First-principles data

crystal, symmetry, functional, volume [Å³/atom]
Li2Ca2(CO3)3, Cm, PBE, 11.9
TlBiSe2 (thallium bismuth selenide), R3m, r²SCAN, 30.5